{"formula": "monoclinic Tb5NiS4", "sg": "C2/m", "xc": "r2SCAN", "shear modulus [GPa]": 50, "E [GPa]": 125}